[scalar-relativistic MP2] two-atom system of uncharged S and I in free space, lowest state found, referenced to the free atoms (remark: not checked against measurements): two-body interaction energy at 1.6 Å separation = 10.87 eV, two-body interaction energy at 1.8 Å separation = 2.236 eV, two-body interaction energy at 2 Å separation = -1.184 eV, two-body interaction energy at 2.2 Å separation = -2.210 eV
[ωB97M-V without VV10//ωB97X-D3(BJ)] gaseous GeMeCl2, name: dichloro(methyl)germanium (remark: not checked against measurements): mean electronic polarisability at zero frequency = 11.1 Å3
[r²SCAN] amorphous In-Zn-O with In:Zn = 1:3, Zn atom (bonded to 4 O; 3.67 Å from the defect) at an O vacancy holding one H (charge +1; as H on metal; the missing O was bonded to 1 In and 3 Zn; nearest metals Zn at 1.7 Å, In at 2.1 Å, Zn at 2.2 Å, Zn at 2.5 Å and Zn at 3.1 Å) (remark: such values missed their lab check; a learned potential made the glass): ⁶⁷Zn NMR quadrupolar coupling parameter C_Q = 23.8 MHz, electric field gradient asymmetry parameter = 0.73
[HSE06 at r2SCAN's lattice] 4H-silicon carbide (P6_3mc), N at an interstitial site (N_i), 4H polytype, charge +1, C1 but nearly Cs symmetry, local vibrational mode: the 3rd highest of 3, in a phonon gap (remark: its lab check passed, but had no case like this): harmonic wavenumber = 646 1/cm
[DD-PBE0] interstitial H in amorphous In-Ga-Zn oxide (In:Ga:Zn = 1:3:2), mean over samples (remark: a learned potential made the glass; not checked against measurements; some of its traps are shallow in r2SCAN, and may ionise in a larger cell): CTL (+1/-1) depth from the CBM, most stable site at each charge = 0.13 eV
[PBEsol] 6-atom iridium nucleus on the clean ZrN(100) surface, no chemical reaction with the support (remark: the same calculation in r2SCAN+rVV10 missed its lab check; the flat form isn't level): energy of the heaped or upright form less the flat-lying form = -1.49 eV
[B3LYP-D4/C-PCM with no outer waters] [Pt(H2O)4]²⁺ dissolved in water, singlet square-planar complex: harmonic frequency of the highest-energy normal mode = 3750 1/cm
[optB88-vdW on rev-vdW-DF2 geometries] bare (111)-oriented nickel surface, ordered monolayer of the thiol C2H6S (R-SH → RS* + ½ H2, R = ethyl), 3.85 molecules/nm², 1 per cell (remark: not checked against measurements; noisy by about 0.05 eV): work function of the surface without the monolayer = 5.39 eV
[ωB97X-D3(BJ)] gas-phase oxidative addition CoCp(CO) + NH3 → CoH(NH2)Cp(CO): product N-H distance for the bond that was broken = 2.33 Å, Mayer bond order (MBO) of the cleaved N–H bond in the product = 0.03, interatomic distance R(Co-N) of the newly created bond in the product = 1.91 Å, Mayer bond order of the new Co-N bond in the product = 0.95, interatomic distance R(Co-H) of the newly created bond in the product = 1.45 Å, Mayer bond order of the new Co-H bond in the product = 0.81
[RPBE on r2SCAN+rVV10 geometries] one Pt atom on free-standing graphene with a four-atom hole (one C and its three neighbours) whose 6 rim atoms each carry one H (remark: the same calculation in r2SCAN+rVV10 missed its lab check; an electronic state is unsure): ΔETS for atom permeation, referenced to the gas-phase atom = -1.70 eV, energy of the penetration transition state referenced to the adatom on the pristine sheet = -0.61 eV
[r²SCAN] alpha-Al2O3 (R-3c), C on Al's site next to Ga on Al's site, charge +1: q_Bader(O) for one atom 1.1 Å from the defect center = -1.37 e, q_Bader(O) for one atom 1.7 Å from the defect center = -1.50 e, q_Bader(O) for one atom 2.0 Å from the defect center = -1.39 e, q_Bader(O) for one atom 2.1 Å from the defect center = -1.61 e, q_Bader(O) for one atom 2.6 Å from the defect center = -1.65 e, Bader charge on a single O atom at 2.7 Å from the defect centre, the lower of 2 distinct values there = -1.56 e
[r²SCAN] amorphous In-Ga-O with In:Ga = 1:1, O atom (bonded to 2 In and 1 Ga at 1.90 to 2.12 Å), no defects, quench #1 (remark: such values missed their lab check; a learned potential made the glass): ¹⁷O quadrupole coupling constant (C_Q) = 4.56 MHz, electric field gradient asymmetry parameter = 0.22
[LC-ωPBE-D3(BJ)/SMD//B3LYP-D4] aqueous oxidation of the Ge-Ge bond of GeH2(GeH3)-GeH3 (a cluster model of germanium) by H2O2 with HF, one-step oxidation mechanism, with 3 additional explicit waters, etchant as a preformed complex at 1 M (remark: this method missed its lab check; the change with temperature is unreliable; B3LYP-D4 and ωB97M-V disagree, so the saddle may be misplaced; ωB97M-V's barriers for Ge and SiGe are far above those from measured etch rates): log10 of the per-bond transition state theory rate in s⁻¹ at 80 °C with 1 M preformed etchant complex = -17.6
[ωB97M-V//ωB97X-D3(BJ)] NH2⁻ + AlH fragmentation channel of gas-phase AlH(NH2)⁻ (remark: not checked against measurements): dissociation energy (T = 0 K) = 3.27 eV
[LAK + Boltzmann transport with a constant mean free path] alpha-Al11La3, r²SCAN geometry, a < b < c setting (remark: not checked against measurements): transverse Lorentz-force magnetoresistance Δρ/ρ (mean over three axes, B × MFP = 100 T nm) = 6.7 %, transverse Lorentz-force magnetoresistance Δρ/ρ (mean over three axes, B × MFP = 1000 T nm) = 110 %, three-axis-averaged longitudinal orbital magnetoresistance at Bλ = 100 T·nm = 3.7 %, three-axis-averaged longitudinal orbital magnetoresistance at Bλ = 1000 T·nm = 39 %
[r²SCAN] bare p(2×2) buckled-dimer (100) surface of silicon modified by adding 1.7 fluorine atoms per square nanometer, recoil ejection of SiF from the surface, SiF recoiling as a unit along the outward normal, bound to the surface by 3 Si–Si bonds, its Si initially 1.51 Å below the uppermost atom, 1.18 nm² supercell at 0 K (remark: this method missed its lab check on differences between elements' cohesive energies): frozen-fragment dissociation energy for loss of neutral SiF = 6.03 eV
[scalar-relativistic Hartree-Fock] two-atom system of uncharged Ga and Tc in free space, lowest state found, referenced to the free atoms (remark: not checked against measurements): two-body interaction energy at 2.2 Å separation = 0.806 eV
[r2SCAN on r2SCAN+rVV10 geometries] amorphous SiO2 bearing 4.1 silicon-bound CH3 groups per square nanometer, N atom (in a molecule with no bond to the surface; bonded to H and 2 C; donating an H bond to O) of intact adsorbed imidazole, coverage 0.69 × 10¹⁴ cm⁻² (remark: one small patch, and a learned potential made the glass): ground-state Bader charge of N = -1.37 e, Bader charge on N in the core-hole state, including the charge of the hole = -1.26 e, gain in QTAIM electron population of the adsorbate due to the core hole (exaggerates the charge transfer) = 0.09
[ωB97M-V//ωB97X-D3(BJ)] gas-phase dissociation SiEt(OMe)2⁻ → SiEt(OMe) + OCH3⁻ (remark: not checked against measurements): dissociation energy (T = 0 K) = 2.98 eV
[r2SCAN with a full core hole] a-InGaZnO4 at a low density of 5.53 g/cm³, O atom (neighbours Ga at 1.83 Å (which has 4 O), Zn at 2.05 Å (5 O), Zn at 2.20 Å (5 O), In at 2.27 Å (6 O); 3.55 Å from the defect) at an O vacancy (charge +2; the missing O was bonded to 1 In, 2 Ga and 1 Zn; nearest metals In at 2.4 Å, Ga at 2.5 Å, Zn at 2.5 Å, Ga at 2.7 Å and Ga at 3.3 Å), convolved with a 1 eV broadening function, energies calibrated on the observed peak of ZnO (remark: not checked against measurements; a learned potential made the glass): O K-edge XANES peak height (absolute cross section, peak 1 of 3) = 1.12 Mb, maximum cross-section σ_max of O K-edge absorption peak 2 of 3 = 0.74 Mb, peak absorption cross section σ_peak at the oxygen K edge (3rd peak out of 3) = 0.57 Mb
[a collision-limit estimate on r2SCAN-D4//PBE0-D3(BJ) with Lindemann falloff] the gas-phase reaction CH3CH(CH3)NHCCH → CH3CHNHCCH + CH3 (remark: not checked against measurements): log10 of an upper bound on the rate constant in s⁻¹ at 300 °C, in 100 Pa of N2 = -8.8
[LDA] Sc-doped monoclinic Hf0.5Zr0.5O2 (P21/c) with Sc on 6.25% of cation sites and charge-compensating vacancies on 1.56% of O sites, in-plane cell vectors of the polar phase's (001) plane scaled by -1% biaxial strain, own orientation of lowest energy, one special quasi-random Hf15Zr15Sc2O63 cell (remark: not checked against measurements): calculated band gap Eg (counting any defect levels) = 3.53 eV
[LAK + Boltzmann transport with a constant relaxation time] WC-type molybdenum monocarbide, crystal structure from r2SCAN (remark: the same calculation in r2SCAN missed its lab check on Hall coefficients for a constant mean free path): initial slope dρ_H/dB of the ordinary Hall resistivity for B ∥ a at 295 K (negative if electron-like) = 6.26 ×10⁻¹⁰ m³/C, low-field ordinary Hall coefficient RH at 295 K for B ∥ c = 8.92 ×10⁻¹⁰ m³/C, ordinary ⟨RH⟩ (295 K, B → 0, orientation average) = 7.15 ×10⁻¹⁰ m³/C
[HSE06+rVV10 on r2SCAN+rVV10 geometries] single Cs atom on freestanding 1H-MoS2 monolayer with an S divacancy formed by removing the top and bottom S atoms of one column (remark: the same calculation in r2SCAN+rVV10 missed its lab check): maximum binding energy over all sites, relative to the free atom (positive = bound) = 3.34 eV, ΔETS for atom permeation, referenced to the gas-phase atom = 4.23 eV, energy at the most stable site relative to an adatom on the pristine sheet = -1.16 eV, energy of the penetration transition state referenced to the adatom on the pristine sheet = 6.41 eV